Computed values

Compound & Symmetry & Method & Mixing enthalpy with respect to Cm Zn$_3$BPO$_7$ and Cm Cd$_3$BPO$_7$ [meV/atom] \\
\hline
Zn$_3$Cd$_3$B$_2$P$_2$O$_{14}$ & P1, no. 1 & SevenNet-l3i5 (machine-learned potential) & -1.446 \\